Crystal & Symmetry & Functional & Remark & Energy of mixing from NiY2SiO6 and NiSc2SiO6 in the R-3 structure [meV/atom] \\
\hline
NiYScSiO6 & R3 & PBEsol+U & doubtful: it includes the strain energy of another functional's geometry & 8.236 \\